Computed values

- Ru(0001)-(1×1)-H with H in all fcc hollows, C atom (in a molecule with no bond to the surface; bonded to N and 2 C) of intact adsorbed aniline, surface coverage 0.99 nm⁻²: r²SCAN on r²SCAN+rVV10 geometries (remark: a charge-transfer final state, so the main line may lie higher) final-state Bader charge of C, including the core-hole charge -0.81 e, Bader electrons gained by the adsorbate upon core-hole creation (overestimates the charge transfer) 0.41
- aminated monoclinic HfO2(001), with 3.8 bridging NH2 and 3.8 bridging OH per nm², C atom (bonded to H and 2 C) of intact adsorbed acetylacetone (enol), coverage 0.95 per nm²: r²SCAN on r²SCAN+rVV10 geometries (remark: the surface is metastable, as it has a lower form; at best metastable, as a reacted form is lower) ground-state partial charge on C from Bader analysis 0.12 e, final-state Bader charge of C, including the core-hole charge -1.26 e, Bader electrons gained by the adsorbate upon core-hole creation (overestimates the charge transfer) 0.11
- hydroxylated (-111) surface of monoclinic ZrO2 with 4.5 bridging OH groups per nm², C atom (in C11H19O2; bonded to H and 2 C) of reacted 2,2,6,6-tetramethyl-3,5-heptanedione (enol) (split into C11H19O2 (on Zr) and H (on O)), surface coverage 0.56 nm⁻²: r²SCAN on r²SCAN+rVV10 geometries (remark: other products may be lower) ground-state partial charge on C from Bader analysis -0.05 e, final-state Bader charge of C, including the core-hole charge -1.26 e, Bader electrons gained by the adsorbate upon core-hole creation (overestimates the charge transfer) 0.15
- β-Si3N4(0001) with 6.0 NH2 and 6.0 NH per nm², C atom (in a molecule with no bond to the surface; bonded to H, 2 C and Ru; one of 8 alike) of intact adsorbed Ru(EtCp)2, coverage 0.67 per nm²: r²SCAN on r²SCAN+rVV10 geometries ground-state partial charge on C from Bader analysis -0.10 e, final-state Bader charge of C, including the core-hole charge -1.22 e, Bader electrons gained by the adsorbate upon core-hole creation (overestimates the charge transfer) 0.05, highest minus lowest initial-state C 1s core-level shift (CLS) among like atoms 0.17 eV
- bare W(110) slab, C atom (in C6H14N; bonded to 3 H and C; one of 4 alike) of the adsorbed product of the step SiH3(NiPr2) → SiH3* + NiPr2*, surface coverage 0.88 nm⁻²: r²SCAN on r²SCAN+rVV10 geometries (remark: the product may have lower forms) ground-state partial charge on C from Bader analysis -0.05 e, final-state Bader charge of C, including the core-hole charge -1.13 e, Bader electrons gained by the adsorbate upon core-hole creation (overestimates the charge transfer) 0.46, highest minus lowest initial-state C 1s core-level shift (CLS) among like atoms 0.07 eV
- α-cristobalite SiO2(101) with 2.4 OSiMe3 and 2.4 OH per nm², C atom (in a molecule with no bond to the surface; bonded to 3 H and C; one of 4 alike) of intact adsorbed Zr(NEtMe)4, coverage 0.61 per nm²: r²SCAN on r²SCAN+rVV10 geometries (remark: one of several forms of this termination) ground-state partial charge on C from Bader analysis 0.06 e, final-state Bader charge of C, including the core-hole charge -1.09 e, Bader electrons gained by the adsorbate upon core-hole creation (overestimates the charge transfer) 0.05, highest minus lowest initial-state C 1s core-level shift (CLS) among like atoms 0.43 eV
- 4H-SiC (P6_3mc), F interstitial adjacent to a Sc dopant on a Si site (F_i–Sc_Si), 4H polytype, charge 0, on the C site with 4 Si at 1.89 Å and the Si site with 4 C at 1.88 to 1.89 Å, atom: C with 1 F at 1.43 Å and 3 Si at 1.87 Å, 1.4 Å from the defect: r²SCAN ground-state q_Bader(C) -1.49 e, Δq_Bader(C) relative to the pristine bulk 1.24 e